compound & space group & case & theory & remark & ²⁷Al Fermi contact coupling A$_{iso}$ [MHz] & ²⁷Al anisotropic hyperfine constant b (A∥ = a + 2b) [MHz] \\
\hline
wurtzite AlN & - & Li dopant on an Al site adjacent to a Ge dopant on an Al site, charge +1, spin 1, about C1 symmetry, nucleus: Al with 4 N at 1.86 to 1.89 Å, 1.89 Å from the atom with the most spin & PBEsol on HSE06 geometries & the ground state is unsure; the isotropic part lacks core polarization & -11.0 & 0.34 \\
alpha-Al2O3 & R-3c & interstitial Mo, charge +1, spin 1/2, about Ci symmetry, nucleus: Al with 6 O at 1.84 to 1.97 Å, 3.69 Å from the atom with the most spin, mean of 2 alike & PBEsol on HSE06 geometries & the isotropic part lacks core polarization & 11.1 & 0.88 \\